DFT results

rev-vdW-DF2 predicts that ReNbS₄ (P6̄m2) (under 2 GPa) has a change in volume of -3.638 %.
LDA gives PbMg₂SbBr₃ (P4/mmm) (under 2 GPa) a change in volume of -4.359 %.
PBEsol predicts that Zr2CS MAX phase (P63/mmc) (at 7.5 GPa) has a change in volume of -3.750 %.
PBEsol gives SnSrLi₂S₄ (I4̄2m) (under 2 GPa) a change in volume of -4.375 %.
PBEsol predicts that BaSrZr2S6 (P-6m2) (at 1 GPa) has a change in volume of -1.971 %.
PBEsol gives Zn₂MgO₃ (R3) (under 5 GPa) a change in volume of -3.345 %.
PBE gives Cs4TiGeCl12 (R-3m) (at 4 GPa) a change in volume of -20.57 %.
PBE+D3(BJ) gives TaBiCa₃O₇ (I4mm) (under 2 GPa) a change in volume of -4.220 %.
PBE gives Cd3B2Pb3C2 (P-6m2) (at 12 GPa) a change in volume of -12.54 %.
r²SCAN+D3(BJ) gives Sb₂PI (P3m1) (under 1.5 GPa) a change in volume of -3.741 %.
r²SCAN predicts that TiMo4Cr3N8 (P3m1) (at 6 GPa) has a change in volume of -1.630 %.
PBEsol predicts that Sr2TiZrO6 (P4/mmm) (at 4 GPa) has a change in volume of -2.158 %.